First-principles data

## H interstitial in amorphous In-Ga-O (In:Ga = 1:2), 180-atom sample no. 2, Fermi level at the conduction band minimum, against ½H2
DD-PBE0 results
remark: a learned potential made the glass; not checked against measurements
formation energy at the most stable site (charge +1): -0.36 eV
formation energy at the most stable site (charge -1, counting only the hydride at -1): 0.32 eV
formation energy at the most stable site (charge -1, as a hydroxyl beside two trapped electrons): -0.59 eV

## bare (001) surface of C54-TiSi2, surface Si atom (bonded to 3 Si and 4 Ti, and to O of the adsorbate; level with the adsorbate-free surface's top heavy atom) beside intact adsorbed HCOOH, coverage 0.64 per nm²
RPBE ΔSCF on r²SCAN+rVV10 geometries results
remark: its lab check passed, but had no case like this; the thin slab distorts; the surface is metastable, as it has a lower form
core-level Si 2p3/2 binding energy (from the Fermi level, calibrated to one measured line): 99.85 eV
core-level Si 2p3/2 binding-energy shift (relative to the substrate's own line): 0.77 eV

## silanol-terminated SiO2 (α-cristobalite, (101) face) with 4.9 single ≡Si–OH sites per nm², C atom (in C3H8AlO2; bonded to 3 H and C; one of 2 alike) of the adsorbed product of the step O-AlMe(OiPr)* + H2O → O-Al(OH)(OiPr)* + CH4 (earlier: AlMe2(OiPr) monomer binds at O-H and loses Me as CH4), coverage 0.61 per nm²
r²SCAN ΔSCF on r²SCAN+rVV10 geometries results
remark: its lab check passed, but had no case like this; the product may have lower forms
core-level C 1s binding energy (from the vacuum level of the adsorbate-free surface, calibrated to one measured line): 290.06 eV

## gas-phase dissociative electron attachment e⁻ + MoCl(OMe) → MoCl⁻ + OCH3
PBE0-D3(BJ)//ωB97X-D3(BJ) results
remark: not checked against measurements; a ground state's spin is unsure
thermochemical threshold energy at 0 K: 2.27 eV